{"formula": "HfSi₂O₆", "sg": "C222, #21", "case": "in the unit cell of TiSi₂O₆", "xc": "HSEsol", "calculated lowest direct bandgap [eV]": 6.915}
{"formula": "Mn2Co3O8", "sg": "Cmce", "xc": "PBE+U", "formation enthalpy [eV/atom]": -1.43}
{"formula": "NbGe₂", "sg": "I4/mmm, #139", "case": "in the unit cell of NbSi₂", "xc": "PBE", "calculated electronic band gap [eV]": 0.00, "measured": "unstrained NbGe2 (phase not stated): band gap 0 eV (metallic, no gap)"}
{"formula": "HfGeO₄", "sg": "Cmmm, #65", "xc": "HSE06@PBE", "calculated electronic band gap [eV]": 3.43}